* S⁺ formation from AuS⁺ by Au loss in the gas phase: ωB97M-V//ωB97X-D3(BJ) (remark: not checked against measurements; includes a large, rough spin-orbit shift) energy of dissociation at 0 K 4.15 eV
* the gas-phase dissociation WFCl3⁻ → WFCl2 + Cl⁻: ωB97M-V//ωB97X-D3(BJ) (remark: not checked against measurements) energy of dissociation at 0 K 2.50 eV
* gas-phase dissociation Rh(acac)(C2H4)⁻ → Rh(acac)⁻ + C2H4, acac: acetylacetonato: ωB97M-V//ωB97X-D3(BJ) (remark: not checked against measurements; a ground state's spin is unsure; spin-contaminated) energy of dissociation at 0 K 2.25 eV
* the gas-phase dissociation IrFCl⁻ → IrF⁻ + Cl: ωB97M-V//ωB97X-D3(BJ) (remark: not checked against measurements) energy of dissociation at 0 K 5.22 eV
* gas-phase reaction Zn(GeH3)Cl⁻ → ZnCl⁻ + GeH3: ωB97M-V//ωB97X-D3(BJ) (remark: not checked against measurements) energy of dissociation at 0 K 1.49 eV
* Cl⁺ elimination from InCl2(OH2)⁺ in vacuum to yield InCl(OH2): ωB97M-V//ωB97X-D3(BJ) (remark: not checked against measurements) energy of dissociation at 0 K 7.89 eV
* gas-phase dissociation Ti(OEt)⁻ → Ti⁻ + OEt: ωB97M-V//ωB97X-D3(BJ) (remark: not checked against measurements; a structure keeps a stray imaginary mode) energy of dissociation at 0 K 4.49 eV
* gas-phase dissociation AlMe3(SMe2)⁻ (in loosely held pieces) → AlMe2(SMe2)⁻ + CH3: ωB97M-V//ωB97X-D3(BJ) (remark: not checked against measurements; a ground state's spin is unsure) energy of dissociation at 0 K 3.53 eV
* gas-phase dissociation YCl3(OMe2)⁻ → YCl2(OMe2) + Cl⁻: ωB97M-V//ωB97X-D3(BJ) (remark: not checked against measurements) energy of dissociation at 0 K 2.48 eV
* dissociation of gas-phase Ga(NCO)⁻ into Ga and NCO⁻: ωB97M-V//ωB97X-D3(BJ) (remark: not checked against measurements) energy of dissociation at 0 K 1.40 eV
* breakup of the free negative ion MoO2HCl⁻ into Mo(O)HCl⁻ and O fragments: ωB97M-V//ωB97X-D3(BJ) (remark: not checked against measurements; unsure, as CCSD(T) disagrees) energy of dissociation at 0 K 6.82 eV
* gas-phase dissociation InCl(NMe2)2⁻ → In(NMe2)2 + Cl⁻: ωB97M-V//ωB97X-D3(BJ) (remark: not checked against measurements) energy of dissociation at 0 K 1.76 eV
* gas-phase dissociation AlH3(OMe2)⁺ → AlH2(OMe2)⁺ + H: ωB97M-V//ωB97X-D3(BJ) (remark: not checked against measurements) energy of dissociation at 0 K 0.21 eV
* anion fragmentation (Te(SH)2⁻ → Te(SH) + SH⁻, gas phase): ωB97M-V//ωB97X-D3(BJ) (remark: not checked against measurements) energy of dissociation at 0 K 1.26 eV
* Cl⁻ formation from gas-phase ZnFCl⁻ by neutral loss of ZnF: ωB97M-V//ωB97X-D3(BJ) (remark: not checked against measurements) energy of dissociation at 0 K 1.81 eV
* the gas-phase dissociation SiMe(NMe2)3⁺ → Si(NMe2)3⁺ + CH3: ωB97M-V//ωB97X-D3(BJ) (remark: not checked against measurements) energy of dissociation at 0 K 1.53 eV
* gas-phase dissociation Al(OiPr)2⁻ → Al(OiPr) + OiPr⁻: ωB97M-V//ωB97X-D3(BJ) (remark: not checked against measurements) energy of dissociation at 0 K 2.52 eV
* Cl⁻ formation from gas-phase TaCl4I⁻ by neutral loss of TaCl3I: ωB97M-V//ωB97X-D3(BJ) (remark: not checked against measurements) energy of dissociation at 0 K 2.80 eV
* formation of H⁺ and SiHI2 by cleavage of the rearranged molecular ion SiH2I2⁺ in the gas phase: ωB97M-V//ωB97X-D3(BJ) (remark: not checked against measurements) energy of dissociation at 0 K 7.85 eV
* gas-phase dissociation TiCpH⁻ → TiH + Cp⁻: ωB97M-V//ωB97X-D3(BJ) (remark: not checked against measurements; a ground state's spin is unsure; more diffuse functions might bind the anion more) energy of dissociation at 0 K 2.76 eV
* gas-phase dissociation Hnacnac⁺ → CH3NC(CH3)CHCCH3 + NHMe⁺ (rearranged), parent molecule: N,N'-dimethyl-2,4-pentanediimine (enamine): ωB97M-V//ωB97X-D3(BJ) (remark: not checked against measurements) energy of dissociation at 0 K 3.53 eV
* breakup of the free negative ion AuCl2⁻ into AuCl⁻ and Cl fragments: ωB97M-V//ωB97X-D3(BJ) (remark: not checked against measurements) energy of dissociation at 0 K 4.88 eV
* the gas-phase dissociation WF(OH)⁺ → WF + OH⁺: ωB97M-V//ωB97X-D3(BJ) (remark: not checked against measurements) energy of dissociation at 0 K 10.70 eV
* gas-phase dissociation AlMe2(CH2tBu)⁺ → AlMe2 + CH2tBu⁺ (rearranged): ωB97M-V//ωB97X-D3(BJ) (remark: not checked against measurements) energy of dissociation at 0 K 1.68 eV